We ran r2SCAN+D3(BJ)-ATM+SOC on orthorhombic Ti5Ge [Cmmm] and found that its V/N is 16 Å^3/atom.
When monoclinic AcHO2 [P2_1/m] is calculated with SevenNet-0 (machine-learned potential), the V/N is 15 Å^3/atom.
When triclinic CuAgBrCl3 [P1] is calculated with r2SCAN+D3(BJ), the V/N is 23 Å^3/atom.
We ran r2SCAN on rhombohedral CaLa3In8 [R3m] and found that its V/N is 27 Å^3/atom.